Simulation summary

According to PBEsol, Ag2PbTe3 in Cmc2_1, No. 36 (at the lattice parameters of Ag2GeTe3) has a mean nearest-neighbour (NN) spacing of 2.728 angstrom and an average of the 4 shortest interatomic distances from the Pb site of 3.043 angstrom.